Computed values

Task: estimate the r2SCAN result for a neutral Mn vacancy in MnCoSi4 (P4/mmm) (Mn-rich).
Answer: defect formation enthalpy ΔHf 0.7 eV

Q: What does r2SCAN give for the point defect V_{Se}× in Al₂Sb₂Se₃Yb₄ (R3̄m) (Se-rich)?
A: The defect formation enthalpy ΔHf is 5.3 eV.

Task: estimate the r2SCAN result for the point defect V_{Zr}× in Cu₅Pd₂₁Sn₂₆Zr₂₆ (R3) (Zr-rich).
Answer: defect formation enthalpy ΔHf 0.5 eV

Task: estimate the PBEsol result for the point defect V_{Pt}× in Mg₂₄Pt₁₆Zn₉ (R3m) (Pt-rich).
Answer: defect formation enthalpy ΔHf 0.1 eV

Task: estimate the r2SCAN result for the point defect V_{Hf}× in Hf₃N₂O₃ (Cmc2₁) (Hf-rich).
Answer: defect formation enthalpy ΔHf 10.4 eV

Task: estimate the r²SCAN+rVV10 result for the point defect V_{S}× in As₂SSr₄ (I4̄2d) (S-rich).
Answer: defect formation enthalpy ΔHf 5.1 eV

Task: estimate the r2SCAN result for the point defect V_{O}× in CoO₄Zr (P2/c) (O-rich).
Answer: defect formation enthalpy ΔHf 1.5 eV

Task: estimate the r²SCAN+rVV10 result for a neutral O vacancy in Li3VO4 (Pmn21) (O-rich).
Answer: defect formation enthalpy ΔHf 5.8 eV

Task: estimate the r2SCAN result for the point defect V_{O}× in CaNd₃O₁₂Ru₄ (Pm) (O-rich).
Answer: defect formation enthalpy ΔHf 4.1 eV

Task: estimate the r²SCAN+D4 result for the point defect V_{Se}× in GaGePt₂Se₈ (C2/m) (Se-rich).
Answer: defect formation enthalpy ΔHf 0.4 eV

Task: estimate the r2SCAN result for the point defect V_{O}× in AgB₈Hf₂In₅O₂₄ (R3̄) (O-rich).
Answer: defect formation enthalpy ΔHf 5.7 eV

Q: What does r²SCAN+rVV10 give for the point defect V_{Ba}× in B₅Ba₁₀CuN₁₂ (Imma) (Ba-rich)?
A: The defect formation enthalpy ΔHf is 1.8 eV.

Task: estimate the r2SCAN result for the point defect V_{Ni}× in Hf₂InNi₂Sb (I4̄2d) (Ni-rich).
Answer: defect formation enthalpy ΔHf 2.2 eV

Task: estimate the r2SCAN result for a neutral Al vacancy in AlP (Pbam) (Al-rich).
Answer: defect formation enthalpy ΔHf 3.4 eV

Q: What does r2SCAN give for a neutral Ni vacancy in TiNi2Pt (P4/mmm) (Ni-rich)?
A: The defect formation enthalpy ΔHf is 1.8 eV.

Q: What does r²SCAN+U give for the point defect V_{O}× in CoMg₃O₄ (Pm3̄m) (O-rich)?
A: The defect formation enthalpy ΔHf is 6.3 eV.